Simulation summary

Formula & Space group & Case & Functional & Remark & Result \\
\hline
gas-phase reaction WOCl4 + H2O → WOCl3(OH) + HCl & - & - & transition-state theory on CCSD(T)//PBE0-D3(BJ) & not checked against measurements; the barrier from the reactants' complex may be much higher & log10 k_eff (s⁻¹) per molecule at 100 Pa co-reactant pressure and 200 °C 0.4; log10 k_eff (s⁻¹) per molecule at 100 Pa co-reactant pressure and 300 °C 0.8; log10 k_eff (s⁻¹) per molecule at 100 Pa co-reactant pressure and 400 °C 1.2 \\
melt-quenched amorphous InGaZnO4 (quench rate 3 K/ps) & - & O atom (bonded to 1 In, 1 Ga and 1 Zn; 2.17 Å from the defect) at interstitial H (charge -1; as a hydroxyl; nearest metals Zn at 2.5 Å, Zn at 2.6 Å, Ga at 2.7 Å, Zn at 2.8 Å and Ga at 3.2 Å) & r2SCAN meta-GGA & not checked against measurements; a learned potential made the glass; metals trap two of the electrons, and in HSE06 such forms are almost never as stable as charge +1; includes a lasting rearrangement of the glass; without the cell's charged background, about 0.2 eV higher per unit of positive charge; with the core hole its sign may differ & O 1s XPS binding energy shift (initial-state approximation) referenced to the mean of all O sites in the defect-free film 0.15 eV; initial-state O 1s core-level binding energy shift relative to the same atom in the defect-free structure 0.20 eV \\
free-standing rutile (P42/mnm) GeO2(001) slab with 16 cation layers & - & no adsorbates & r2SCAN on r2SCAN+rVV10 geometries & not checked against measurements & γ_surf (mean of both faces) 2.31 J/m2; ΔE vs. bulk rutile (P42/mnm) 349.1 meV per cation; magnitude of the vacuum potential step across the slab 0.00 eV \\
(111) face of silicon with one hydrogen atom chemisorbed on every outermost atom & - & reaction Si-H* + BCl3 → Si-BCl2* + HCl (ligand exchange on a hydrogen-ended surface), 1.15 nm² supercell & RPBE//r2SCAN+rVV10 & not checked against measurements & E(TS) − E(adsorbed reactants) 2.06 eV; energy of the transition state with respect to the infinitely separated reactants 2.17 eV; back-reaction barrier from the surface-bound products 1.16 eV; overall energy barrier including desorption (largest rise from any state to a subsequent one) 2.17 eV \\
Ru(0001) with adsorbed RuOF2 & - & - & rev-vdW-DF2 & this method missed its lab check; some starts fell apart, so it may be short-lived & surface binding energy of the adsorbate, Eb (negative if bound) -4.22 eV; formation energy relative to Ru(s), HF(g), H2O(g) and H2(g) 0.21 eV \\
SiH2Br2 on the Si-terminated (111) surface of C54-phase TiSi2 & - & - & r2SCAN+rVV10//rev-vdW-DF2 & the same calculation in rev-vdW-DF2 missed its lab check; some starts fell apart, so it may be short-lived & surface binding energy of the adsorbate, Eb (negative if bound) -0.59 eV; energy of formation from HBr(g), SiH4(g) and H2(g) -2.18 eV \\
triclinic Rh3Ga5 & P-1 & r2SCAN-relaxed structure, a < b < c & r2SCAN + Boltzmann transport with a constant mean free path & not checked against measurements & orbital magnetoresistance with the field perpendicular to the current (three-axis average, field × mean free path = 100 T nm) 2.4 %; orbital magnetoresistance with the field perpendicular to the current (three-axis average, field × mean free path = 1000 T nm) 73 %; orbital Δρ/ρ (B ∥ I, three-axis average, Bℓ = 100 T nm) 0.87 %; orbital Δρ/ρ (B ∥ I, three-axis average, Bℓ = 1000 T nm) 18 % \\
β-Si3N4(0001) termination carrying 6.0 NH2 + 6.0 NH per nm² & - & N atom (in C2H7AlN; bonded to 2 H and Al; accepting 3 H bonds from N) of the adsorbed product of the step N-AlEt2* + NH3 → N-AlEt(NH2)* + C2H6 (earlier: AlEt3 monomer binds at N-H and loses Et as C2H6), surface coverage 0.67 nm⁻² & HSE06 ΔSCF on r2SCAN+rVV10 geometries & not checked against measurements; the product may have lower forms & N 1s BE shift from N with 3 bonded H neighbors in NH3 vapor -3.82 eV \\
Hf0.5Zr0.5O2:Al (Pca2₁, 6.25% cation-site substitution, 1.56% of O sites vacant for charge balance) & - & in-plane lattice fixed to the polar phase's (111) plane at +3% biaxial strain, most stable orientation of this phase, one Hf15Zr15Al2O63 special quasirandom structure & r2SCAN+rVV10 & the best-oriented polar phase is strongly distorted & Al effective coordination number 5.3; average bond length of Al 1.921 Å; Hf effective coordination number 6.4; average bond length of Hf 2.131 Å; Zr effective coordination number 6.3; average bond length of Zr 2.139 Å \\
surface-hydroxylated α-Al2O3(0001) with 15.3 OH_br per nm² & - & etch step *Al + *OH + HF(g) → *Al-F + H2O(g) (HF turning OH into H2O), 1.37 nm² surface cell & r2SCAN+rVV10 & - & qTS(O) of the reacting atom (Bader) -1.25 e; qTS(F) of the reacting atom (Bader) -0.84 e; qTS(H) of the reacting atom (Bader) 0.66 e \\
tetragonal (P42/nmc) Hf0.5Zr0.5O2 & - & clamped to the polar phase's (111) plane at -3% biaxial strain, in its own lowest orientation, one quasi-random Hf16Zr16O64 cell & DFT-LDA & the same calculation in r2SCAN+rVV10 missed its lab check; the tetragonal cell is distorted, and is tetragonal only on average & total energy relative to the ferroelectric orthorhombic (Pca2_1) film -17.6 meV per formula unit \\
monoclinic gallium oxide & - & As at the O position (AsO), at the O site with 4 Ga neighbors (average distance 2.01 Å), spin moment 1 μB in the +4 charge state and 0 μB in the +3 charge state & HSE06 hybrid DFT & it has rearranged away from the named sites; one charge is never the lowest (negative U); an unsure charge correction; one vibration describes it poorly; such values missed their lab check & S (q = +4, from the q = +3 geometry) 53; effective vibrational energy ħΩ of the charge +4 state along the +4/+3 configuration coordinate 27 meV; S (q = +3, from the q = +4 geometry) 57; effective vibrational energy ħΩ of the charge +3 state along the +4/+3 configuration coordinate 23 meV; PL band width W(0 K) for electron capture by the +4 state 0.42 eV \\